Simulation summary

Q: What does r2SCAN+rVV10 give for UOCl4 in I4/m?
A: The electron mass (along c) is 26 m_e.

Task: estimate the hybrid DFT (HSE06) result for Tl2USnSe4 in P2/m.
Answer: calculated band gap 1.07 eV